DFT results

Ge (space group Fd-3m), ordered alloy with S on 1 of 16 Ge sites, neutral Ge15S cell of symmetry R3m, in tension along [111], other stresses relaxed by r2SCAN -> distance between the Ge-S neighbours that the load stretches most (at 12.5% tensile strain) 3.207 Å, distance between the Ge-S neighbours that the load stretches most (at 15% tensile strain) 3.340 Å, distance between the Ge-S neighbours that the load stretches most (at 17.5% tensile strain) 3.487 Å, distance between the Ge-S neighbours that the load stretches most (at 20% tensile strain) 3.634 Å, distance between the Ge-S neighbours that the load stretches most (at 22.5% tensile strain) 3.860 Å